DFT results

With r2SCAN meta-GGA, we obtain for an O atom (bonded to 2 In and 2 Zn; 2.77 Å from the defect) at an O vacancy (charge 0; the missing O was bonded to 1 In, 1 Ga and 1 Zn; nearest metals Ga at 1.4 Å, In at 1.8 Å, Zn at 2.5 Å, In at 3.5 Å and In at 3.5 Å) in amorphous phase of In-Ga-Zn-O with 1:1:4 cation stoichiometry (remark: not checked against measurements; a learned potential made the glass; with the core hole its sign may differ) an initial-state O 1s core-level shift (CLS) from the mean O binding energy in the defect-free film of 0.45 eV and a defect-induced initial-state shift in the O 1s binding energy of the same atom of 0.08 eV.